Compound; Case; Theory; ⁶⁹Ga quadrupole coupling constant [MHz]; Voronoi spin population of the atom [electrons]
wurtzite gallium mononitride; Mn_Ga-Ca_Ga, charge -1, spin 2, about Cs symmetry, nucleus: Ga with 4 N at 1.90 to 1.96 Å, 3.29 Å from the atom with the most spin, mean of 2 alike; DD-PBE0 on HSE06 geometries; -11.1; 0.007